Simulation summary

formula, system, method, remark, result
a regular Si atom (as a self-trapping site) near the interface of SiO2 on Si(001) (model 2), "2.2 Å into the amorphous SiO2 from interface 2, at a site bonded to 4 O, Fermi level at the VBM of Si", DFT-HSE06, one site in one model; not checked against measurements, charge-state 0 formation energy measured from the as-built neutral site 0.00 eV
normal near-interfacial Ge-Ge bond in a nitrided-GeO2-on-Ge structure ((001) orientation), "0.1 Å into the amorphous GeO2 from interface 2, at a site bonded to 3 Ge + 1 O, Fermi level at the VBM of Ge", DFT-HSE06, one site in one model; not checked against measurements, charge-state 0 formation energy measured from the as-built neutral site 0.00 eV; charge-state -2 formation energy measured from the as-built neutral site 2.51 eV
regular Si atom (as a self-trapping site) near the interface of amorphous HfO2 on amorphous SiO2, "2.2 Å into the amorphous SiO2 from interface 1, at a site bonded to 4 O, Fermi level at the VBM of amorphous HfO2", DFT-r2SCAN, one site in one model; not checked against measurements, charge-state 0 formation energy measured from the as-built neutral site 0.00 eV